formula; functional; remark; lg(k_fwd/s⁻¹) at 200 °C; lg(k_fwd/s⁻¹) at 300 °C; lg(k_fwd/s⁻¹) at 400 °C; log10 of the reverse rate coefficient in s⁻¹ per surface site at 300 °C, for unit coverages of the reacting species; base-10 logarithm of the reactive sticking coefficient at 300 °C
surface reaction CO2* → CO* + O* over ZrSi2(021), Si-terminated, axes c < a < b; harmonic transition-state theory on optB88-vdW//rev-vdW-DF2; the same calculation in rev-vdW-DF2 missed its lab check on barriers; 9.8; 10.4; 10.8; -1.4; -0.1